At the rev-vdW-DF2 level, RuO3(a) → RuO2(a) + O(a) on the Ru(10-11) facet shows a d(Ru–O) at the transition state for the bond being cleaved of 2.28 angstrom, an abs(ν_imag) at the TS, rigid slab of 183 1/cm, a Bader charge on the adsorbate in the transition state (net) of -1.58 e and a ZPE(TS) − ZPE(reactant state) of -0.02 eV.